Computed values

Calculations on VMnGa (space group No. 107) with PET-OMat-S (machine-learned potential) yield a volume per atom of 13 Å^3/atom.